Calculated properties

WC gives a ScHfCu(100) slab in P4/nmm (4.7 Å film) (remark: doubtful: it includes the strain energy of another functional's geometry) a surface energy of 2.02 J/m².
N12 predicts that a marcasite-type osmium ditelluride(010) slab (12.8 Å film) has an ionization potential of 4.40 eV.
r2SCAN+D3(BJ) predicts that a neutral hafnium vacancy (V_Hf) (4-fold site) in Hf₃ZrS₅Te₃ in Pm (24-atom cell) has a net spin moment of the cell of 0.000 μB and a largest spin moment on one atom of 0.000 μB.
r2SCAN+rVV10 gives a neutral V-on-Ti antisite in Ti2VC in P63/mmc (32-atom cell, from the pure elements) (remark: doubtful: the cells may differ in a second way, such as a distortion that only some of them made, so their differences needn't come from the stated change) a defect formation energy of 0.04 eV.
r2SCAN meta-GGA gives chlorine on the oxygen site (Cl_O) in titanium dioxide in P3₁21 (1 in 18) (remark: doubtful: it includes the strain energy of another functional's geometry) a substitution energy of 3.00 eV.
DFT (PBEsol) gives Y3Pd2Zn in P-3m1 (remark: without LO-TO splitting) a top optical phonon of 168 cm⁻¹.
r2SCAN+SOC predicts that the (100) surface of GaAl2P2Sb in I-4m2 (8.0 Å film) has a surface energy of 0.75 J/m².
DFT (PBEsol) predicts that a MgTi₂Pt₂(100) slab in P4/mbm (11.3 Å film) has a calculated band gap of 0.00 eV.
HSE06 hybrid DFT gives Ag₃CdHg₂P₃S₁₂ in C2 an energy of formation of -0.32 eV per atom.
r2SCAN meta-GGA gives Ta substituting for Np in NpSi2 in C2/c (1 in 8) (remark: doubtful: it includes the strain energy of another functional's geometry) a substitution energy of 2.75 eV.
When GaF3 (rhombohedral, R-3c) is measured, the density is 4.47 g/cm³. r2SCAN meta-GGA gives GaF3 in R-3m a density of 3.919 g/cm³.
DFT (PBEsol) gives an Au₃Cu₂In(010) slab in Cmmm (19.4 Å film) a surface energy of 0.93 J/m².
HSE06 hybrid DFT predicts that neutral arsenic on the tin site (As_Sn) in cadmium tin arsenide in P4̄m2 (32-atom cell, from the pure elements) (remark: doubtful: it includes the strain energy of another functional's geometry) has a defect formation energy of 1.35 eV.
HSE06 hybrid DFT gives a BiMnSe₃(010) slab in P2₁/m (7.3 Å film) a net moment of 0.80 μB per atom.
DFT (PBEsol) predicts that the (001) surface of Pd6Au5Al in Immm (18.7 Å film) has a surface energy of 1.41 J/m².
r2SCAN meta-GGA predicts that a neutral interstitial hydrogen atom (Hᵢ) in Y₈CTe₃S₃ in R3̄m (30-atom cell, from the pure elements) has a defect formation energy of -0.70 eV.
DFT (PBEsol) gives a Ta₆WMo(100) slab in I4/mmm (6.9 Å film) a work function of 4.81 eV.
DFT (PBEsol) gives a MnFeAl₂(100) slab in I4̄m2 (3.6 Å film) a work function of 3.67 eV.
PBEsol+D3(BJ) predicts that a SnGe(100) slab in P2₁ (12.6 Å film, hydrogen-capped) has a calculated smallest direct gap of 0.620 eV.
WC predicts that a CaBi₂O₄(001) slab in C2/m (6.1 Å film) has an ionization potential of 5.40 eV.
r2SCAN+SOC predicts that yttrium on the lanthanum site (Y_La) in La₂Rh₂In in P4/mbm (1 in 12) (remark: doubtful: it includes the strain energy of another functional's geometry) has a substitution energy of -0.02 eV.
rev-vdW-DF2 predicts that the neutral sulfur self-interstitial (Sᵢ) in H₈CdC₄N₆S₄ in P1̄ (46-atom cell) has a calculated widest gap near the Fermi level of 2.209 eV and a calculated gap between filled and empty levels of 2.209 eV.
r2SCAN meta-GGA predicts that an InAl₃P₂Sb₂(112̄0) slab in R3m (6.3 Å film) has an electron affinity of 4.78 eV.
optB88-vdW predicts that scandium on the titanium site (Sc_Ti) in Ti₃Ni₂Au₃ in P6̄2m (1 in 9) (remark: doubtful: the average over energy may be far from the value at the Fermi level itself, and can even change the other way) has a density of states within about 0.4 eV of the Fermi level of 0.843 states/eV per atom.
DFT (PBEsol) predicts that Hf substituting for Pu in PuZn2 in Fd-3m (1 in 8) has a substitution energy of 0.46 eV.
DFT (PBEsol) gives a neutral interstitial copper atom (Cuᵢ) in RbAuS₂O₈ in P1̄ (36-atom cell) a calculated widest gap near the Fermi level of 2.200 eV and a calculated gap between filled and empty levels of 0.355 eV.
DFT (PBEsol) predicts that Y₃PS₂ in P3̄m1 (remark: without LO-TO splitting) has a top optical phonon of 319 cm⁻¹.
DFT-LDA predicts that a neutral La-on-Mg antisite in MgLaPt4Al2 in R-3m (32-atom cell) has a density of states within about 0.4 eV of the Fermi level of 0.416 states/eV per atom.
DFT-LDA gives the (11-20) surface of In5NP4 in R3m (6.1 Å film) a calculated band gap of 0.60 eV.
r2SCAN meta-GGA predicts that neutral molybdenum on the titanium site (Mo_Ti) in TiMoNi₂Al₄ in Pmm2 (32-atom cell) has a mean outward shift of the defect site's first shell of neighbours of -0.001 Å and a largest shift of a host atom of 0.214 Å.
r2SCAN meta-GGA gives a hexagonal perovskite cesium vanadium trichloride(112̄0) slab (10.8 Å film) (remark: not the ground state) an ionization potential of 3.52 eV.
HISS predicts that phosphorus on the oxygen site (P_O) (3-fold site) in monoclinic hafnium molybdate in C2/c (1 in 32) has a calculated widest gap near the Fermi level of 2.450 eV, a calculated gap between filled and empty levels of 2.450 eV, a net spin moment of the cell of 1 μB and a largest spin moment on one atom of 0.480 μB.